YIn₃N₄ (Pmmm) by PBE -> density of states N(E) averaged over approximately E_F ± 0.4 eV 0.027 states/eV per atom
SrCaBr₂Cl₂ (R3m) by MACE-MPA-0 (machine-learned potential) (remark: doubtful: the cell and its end members may not have kept one structure) -> formation energy referenced to the R3̄m phases of SrCaCl₄ and SrCaBr₄ 9.965 meV atom⁻¹
(010)-oriented In₂Ga₂AlP₅ surface (Imm2), 6.0 Å thick layer by TPSS (remark: doubtful: it includes the strain energy of another functional's geometry) -> surface formation energy 0.7 J/m^2
TiTaSi₄ (F222), neutral Si_Ta defect, 48-atom supercell by PBEsol -> density of states N(E) averaged over approximately E_F ± 0.4 eV 0.340 states/eV per atom
In₃GaAl₂As₂Sb₄ (C2) by MACE-MPA-0 (machine-learned potential) -> volume 25 Å^3/atom
(112̄0)-oriented 1H-CaAlSi surface, 6.3 Å thick layer by PET-MAD-S 1.6 (machine-learned potential) -> surface formation energy 1.2 J/m^2
(010)-oriented TaVO₅ surface (P2₁/m), 3.7 Å thick layer by PET-OMat-S (machine-learned potential) -> surface formation energy 0.5 J/m^2
ZrCl3 (P63/mcm), Hf substituting for Zr, 25% Hf by PBE+D3(BJ) -> density of states N(E) averaged over approximately E_F ± 0.4 eV 0.299 states/eV per atom